DFT results

PBEsol+DMFT run on Mo2HfVN4 [R3m] finished: largest lasting moment of a d shell in the paramagnet = 0.372 μB, largest instantaneous moment of a d shell = 1.720 μB, mass enhancement of the quasiparticles = 1.315
HSE06 run on MoTa2Si2C5 [P3m1, #156], P3m1 order with 43% unlike pairs finished: density of states within about 0.4 eV of the Fermi level = 0.328 states/eV per atom